First-principles data

r2SCAN predicts that Ce6Mg23As (Fm-3m) has a log moment slope with log volume of 0.14 and a hydrostatic bulk modulus of 39.8 GPa. r2SCAN gives cubic BaIrGe (P2<sub>1</sub>3) an interband ε2 (3 eV) of 9.3 and an interband ε2 (5 eV) of 6.1.